Simulation summary

Task: estimate the ωB97M(2) with measured sublimation enthalpies result for the reaction Rh(MeCp)(chd)(g) + 3/2 O3(g) → Rh(s) + cyclo[C(CH2)CHCHCHCH](g) + C6H6(g) + 3/2 O2(g) + 3/2 H2O(g) (chd: 1,3-cyclohexadiene) (remark: the same calculation in ωB97M-V missed its lab check).
Answer: reaction enthalpy ΔH at T = 298 K -5.09 eV

Q: What does ωB97M-V with measured sublimation enthalpies and rev-vdW-DF2's formation energy of the solid give for the reaction TiF4(g) + 37/12 SiH3CH3(g) → TiSi2(s) + 1/3 SiF3CH3(g) + 3/4 SiF4(g) + 13/4 H2(g) + 11/4 CH4(g) (remark: this method missed its lab check)?
A: The reaction enthalpy ΔH at T = 298 K is -3.08 eV.

Q: What does ωB97M(2) with measured sublimation enthalpies and rev-vdW-DF2's formation energy of the solid give for the reaction 9 Cu(P(CH3)3)(acac)(g) + 13 Al(C2H5)3(g) → Cu9Al4(s) + 9 Al(C2H5)2(acac)(g) + 9 P(CH3)3(g) + 21 C2H4(g) + 21/2 H2(g) (acac: acetylacetonate) (remark: the same calculation in ωB97M-V missed its lab check)?
A: The reaction enthalpy ΔH at T = 298 K is -3.71 eV.

Q: What does ωB97M-V with measured sublimation enthalpies and rev-vdW-DF2's formation energy of the solid give for the reaction CoCp(CO)2(g) + 4 SiH3Cl(g) → CoSi2(s) + CpH(g) + 2 SiCl2(g) + 2 CO(g) + 11/2 H2(g) (remark: this method missed its lab check)?
A: The reaction enthalpy ΔH at T = 298 K is 0.93 eV.

Q: What does ωB97M(2) with measured sublimation enthalpies give for the reaction Ni(acac)2(g) + 8 O2(g) → Ni(s) + 10 CO2(g) + 7 H2(g) (acac: acetylacetonate) (remark: the same calculation in ωB97M-V missed its lab check)?
A: The reaction enthalpy ΔH at T = 298 K is -32.04 eV.

Q: What does CCSD(T) with measured sublimation enthalpies and rev-vdW-DF2's formation energy of the solid give for the reaction MoF6(g) + 14 SiHCl3(g) → MoSi2(s) + 21/2 SiCl4(g) + 3/2 SiF4(g) + 7 H2(g)?
A: The reaction enthalpy ΔH at T = 298 K is -10.72 eV.

Q: What does CCSD(T) with measured sublimation enthalpies give for the reaction WCl<sub>5</sub>(g) + 5/2 SiH<sub>4</sub>(g) → W(s) + 5/2 SiCl<sub>2</sub>(g) + 5 H<sub>2</sub>(g)?
A: The reaction enthalpy ΔH at T = 298 K is -0.19 eV.

Q: What does ωB97M-V with measured sublimation enthalpies and rev-vdW-DF2's formation energy of the solid give for the reaction [Al(N(CH3)2)3]2(g) + 1/2 [RhCl(CO)2]2(g) → RhAl(s) + Al(N(CH3)2)2Cl(g) + 4 CH3NCH2(g) + 2 CO(g) + 2 H2(g) (remark: this method missed its lab check)?
A: The reaction enthalpy ΔH at T = 298 K is 5.05 eV.

Q: What does ωB97M-V with measured sublimation enthalpies give for the net reaction Ir(CH<sub>2</sub>CHCH<sub>2</sub>)(CO)<sub>3</sub> (gas) + 3 O<sub>2</sub> (gas) ⟶ Ir (solid) + 3 CO<sub>2</sub> (gas) + 3 CO (gas) + 5/2 H<sub>2</sub> (gas) (remark: this method missed its lab check)?
A: The reaction enthalpy ΔH at T = 298 K is -11.54 eV.

Task: estimate the CCSD(T) with measured sublimation enthalpies result for the reaction Al(CH3CH(CH2)CH3)3(g) + 1/3 [CuI]3(g) → Cu(s) + Al(CH3CH(CH2)CH3)2I(g) + CH3C(CH2)CH3(g) + 1/2 H2(g).
Answer: reaction enthalpy ΔH at T = 298 K -0.02 eV

Q: What does ωB97M(2) with measured sublimation enthalpies give for the reaction CoH(PF<sub>3</sub>)<sub>4</sub>(g) + 4 N<sub>2</sub>O(g) → Co(s) + 4 POF<sub>3</sub>(g) + 1/2 H<sub>2</sub>(g) + 4 N<sub>2</sub>(g) (remark: the same calculation in ωB97M-V missed its lab check)?
A: The reaction enthalpy ΔH at T = 298 K is -11.31 eV.

Task: estimate the ωB97M(2) with measured sublimation enthalpies and rev-vdW-DF2's formation energy of the solid result for the conversion of 3 gaseous MoBr<sub>4</sub>, 13 gaseous SiCl<sub>4</sub> and 8 gaseous H<sub>2</sub> into solid Mo<sub>3</sub>Si, 12 gaseous SiBrCl<sub>3</sub> and 16 gaseous HCl (remark: the same calculation in ωB97M-V missed its lab check).
Answer: reaction enthalpy ΔH at T = 298 K 2.64 eV